* amorphous TiO2 with 4.1 OH per nm², carrying the product of O-H* + Mo(MeCp)(CO)2(NO) → O-Mo(CO)2(NO)* + MeCpH, reaction Mo(CO)2(NO)* + H2 → Mo(CO)(NO)(H2)* + CO, 1.46 nm² of surface per supercell: r2SCAN+rVV10 (remark: one patch of a glass that a learned potential made) dTS(Mo–H) of the bond formed in the reaction 1.97 angstrom, Mo–C separation at the saddle point for the bond that breaks 3.00 angstrom, TS imaginary frequency (lower bound) 293 cm-1